We ran rev-vdW-DF2 on Cl_ad on the Si-terminated TaSi2(10-12) slab already bearing 7.9 CH3O adsorbates per nm² (slab cell with a surface area of 1.53 nm²) (remark: the surface itself rearranges; the layer rearranges into a lower form than its reference; an adsorbed state may be short-lived; the layer has a lower arrangement that the search missed; the search may have missed a lower arrangement of the layer; may include a further rebuilding of the surface) and found that its q_ads (Bader) is -0.75 e, its ΔΦ_ads is 0.21 eV and its harmonic ν_max of the adsorbate is 275 cm^-1.
When adsorbed NH2 on Ir(111) with preadsorbed CN at 6.8 per nm² (slab cell with a surface area of 1.03 nm²) is calculated with rev-vdW-DF2 (remark: the search may have missed a lower arrangement of the layer), the q_ads (Bader) is -0.05 e, the ΔΦ_ads is -0.27 eV and the harmonic ν_max of the adsorbate is 3251 cm^-1.
We ran rev-vdW-DF2 on H2 adsorbed on Mo(110) precovered with 1.7 acac per nm² (1.75 nm² cell, acac: acetylacetonate) (remark: the search may have missed a lower arrangement of the layer) and found that its q_ads (Bader) is -0.15 e, its ΔΦ_ads is -0.04 eV and its harmonic ν_max of the adsorbate is 2510 cm^-1.
When SiCl on Ni-terminated δ-Ni2Si(100) (b < a < c setting) with 15.3 Si nm⁻² preadsorbed (slab cell with a surface area of 1.05 nm²) is calculated with rev-vdW-DF2 (remark: the surface itself rearranges), the q_ads (Bader) is -0.11 e, the ΔΦ_ads is 0.17 eV and the harmonic ν_max of the adsorbate is 525 cm^-1.
We ran rev-vdW-DF2 on RhCl(CO)2 adsorbed on (110)-oriented RhAl with Al/Rh termination after predeposition of 15.8 Rh atoms/nm² (slab cell with a surface area of 1.01 nm²) (remark: the surface itself rearranges) and found that its q_ads (Bader) is -0.50 e, its ΔΦ_ads is 0.39 eV and its harmonic ν_max of the adsorbate is 1827 cm^-1.
When RuOF4(ads) on Zn-precovered Ru(0001) with an Zn areal density of 15.7 × 10^14 cm⁻² (slab cell with a surface area of 1.02 nm²) is calculated with rev-vdW-DF2 (remark: an adsorbed state may be short-lived), the q_ads (Bader) is -1.70 e, the ΔΦ_ads is 1.05 eV and the harmonic ν_max of the adsorbate is 625 cm^-1.
When HF on Al-terminated Al3Ta(110) with 17.2 F atoms per nm² preadsorbed (slab cell with a surface area of 1.4 nm²) is calculated with rev-vdW-DF2 (remark: the surface itself rearranges; the layer rearranges into a lower form than its reference; the layer has a lower arrangement that the search missed; may include a further rebuilding of the surface; the layer is metastable), the q_ads (Bader) is -0.04 e, the ΔΦ_ads is -0.36 eV and the harmonic ν_max of the adsorbate is 2421 cm^-1.
We ran rev-vdW-DF2 on CH3 on IrSi(011) (axes b < a < c), Si termination, precovered with 8.9 Cl per nm² (slab cell with a surface area of 1.57 nm²) and found that its q_ads (Bader) is -0.58 e, its ΔΦ_ads is -0.13 eV and its harmonic ν_max of the adsorbate is 3063 cm^-1.
We ran rev-vdW-DF2 on tmeda adsorbed on Si-terminated NiSi2(111) precovered with 15.6 Ni per nm² (1.15 nm² cell, tmeda: tetramethylethylenediamine) and found that its q_ads (Bader) is 0.10 e, its ΔΦ_ads is -1.48 eV and its harmonic ν_max of the adsorbate is 3044 cm^-1.
When Ru(Me-amd)2 adsorbed on Al/Ru-terminated RuAl(110) (Me-amd: N,N'-dimethylacetamidinate) is calculated with rev-vdW-DF2, the q_ads (Bader) is -1.10 e, the work function change upon adsorption at one adsorbate per 1.77 nm² is -1.10 eV and the harmonic ν_max of the adsorbate is 3035 cm^-1.
We ran r2SCAN+rVV10 on BF3 adsorbed on fluorinated bixbyite Y2O3(111), with 3.1 bridging F per nm² (coverage 0.52 per nm², intact) and found that its adsorbate net charge from Bader analysis is -0.08 e and its adsorbate-induced shift of the vacuum level is 0.36 eV.
We ran rev-vdW-DF2 on CH3 on the Al/Co-terminated (110) surface of CoAl at an initial Al(CH3) coverage of 6.6 nm⁻² (slab cell with a surface area of 0.91 nm²) (remark: the layer rearranges into a higher form than its reference, and a lower one may exist) and found that its q_ads (Bader) is -0.37 e, its ΔΦ_ads is -0.03 eV and its harmonic ν_max of the adsorbate is 2996 cm^-1.
When SiH2(NEt2)2 adsorbed on bare wurtzite ZnO(10-10) (molecular adsorption, coverage 0.54 nm⁻²) is calculated with r2SCAN+rVV10 (remark: partly dissociated, with a bond stretched by over 18%), the adsorbate net charge from Bader analysis is 0.35 e and the adsorbate-induced shift of the vacuum level is -0.66 eV.
We ran rev-vdW-DF2 on SiCl2CH3/C54-TiSi2(131) (Si/Ti-terminated, axis convention a < b < c) (remark: some starts fell apart, so it may be short-lived) and found that its q_ads (Bader) is -0.73 e, its work function change upon adsorption at one adsorbate per 1.11 nm² is 0.02 eV and its harmonic ν_max of the adsorbate is 3039 cm^-1.
We ran rev-vdW-DF2 on Rh(C2H4)2(acetylacetonate) adsorbed on the Rh(211) surface pre-covered by 7.9 O atoms per nm² (1.78 nm² cell, acac: acetylacetonate) (remark: the surface itself rearranges) and found that its q_ads (Bader) is 0.51 e, its ΔΦ_ads is -0.95 eV and its harmonic ν_max of the adsorbate is 3130 cm^-1.
When AlH3(N(CH3)3) adsorbed on Al/Ni-terminated NiAl(110) precovered with 0.6 iPr-amd per nm² (1.64 nm² cell, iPr-amd: N,N'-diisopropylacetamidinate) is calculated with rev-vdW-DF2, the q_ads (Bader) is 0.38 e, the ΔΦ_ads is -0.73 eV and the harmonic ν_max of the adsorbate is 3043 cm^-1.
We ran rev-vdW-DF2 on Mo(C6H6)2 on Si-terminated tetragonal MoSi2(112) with 4.8 preadsorbed I atoms per nm² (slab cell with a surface area of 1.65 nm²) (remark: includes a transfer of charge that depends on the cell, and is probably overstated) and found that its q_ads (Bader) is 0.53 e, its ΔΦ_ads is -1.66 eV and its harmonic ν_max of the adsorbate is 3103 cm^-1.
When GeH4 adsorbate on the (110) face of chlorinated rutile TiO2, 2.6 terminal Cl/nm² and 2.6 bridging Cl/nm² (molecular adsorption, coverage 0.87 nm⁻²) is calculated with r2SCAN+rVV10 (remark: at best metastable, as a reacted form is lower in r2SCAN+rVV10), the adsorbate net charge from Bader analysis is 0.07 e and the adsorbate-induced shift of the vacuum level is -0.34 eV.
When SiH2(NEt2)2 adsorbed on bare bixbyite In2O3(111) (molecular adsorption, coverage 0.56 nm⁻²) is calculated with r2SCAN+rVV10 (remark: at best metastable, as a reacted form is lower in r2SCAN+rVV10), the adsorbate net charge from Bader analysis is 0.30 e and the adsorbate-induced shift of the vacuum level is -0.56 eV.
When aniline on the bare InAs(110) surface (molecular adsorption, coverage 0.64 nm⁻²) is calculated with r2SCAN+rVV10, the adsorbate net charge from Bader analysis is 0.07 e and the adsorbate-induced shift of the vacuum level is -0.64 eV.
We ran rev-vdW-DF2 on Co(acac)3 adsorbed on Co/Si-terminated CoSi(100) precovered with 20.5 Co per nm² (1.56 nm² cell, acac: acetylacetonate) and found that its q_ads (Bader) is -1.35 e, its ΔΦ_ads is -1.37 eV and its harmonic ν_max of the adsorbate is 3118 cm^-1.
When WCl5/monolayer WSe2, freestanding (molecular adsorption, coverage 0.66 nm⁻²) is calculated with r2SCAN+rVV10 (remark: the gap nearly closes, so it's sensitive to the cell and method), the adsorbate net charge from Bader analysis is -0.06 e, the adsorbate-induced shift of the vacuum level is -0.05 eV and the adsorbate magnetic moment, Hirshfeld spin analysis, magnitude is 1.02 μB.
When TiCpCl2 adsorbed on Si/Ti-terminated Ti5Si3(0001) is calculated with rev-vdW-DF2 (remark: the program warned about an electronic state; an adsorbate's ring lies on the surface, and has nearly left its metal), the q_ads (Bader) is -0.99 e, the work function change upon adsorption at one adsorbate per 1.44 nm² is -0.22 eV and the harmonic ν_max of the adsorbate is 3148 cm^-1.
When CoCl2 on Si-terminated CoSi2(111) with 3.6 preadsorbed N(CH3)2 per nm² (slab cell with a surface area of 1.12 nm²) is calculated with rev-vdW-DF2, the q_ads (Bader) is -1.02 e, the ΔΦ_ads is 0.80 eV and the harmonic ν_max of the adsorbate is 307 cm^-1.